crystal	space group	functional	remark	formation energy referenced to the P4/mmm phases of PbSnS2 and PbSnTe2 [meV per atom]
tetragonal ordered PbSnTe1.5S0.5	P4/mmm	HSE06 hybrid DFT	doubtful: it includes the strain energy of another functional's geometry	61.09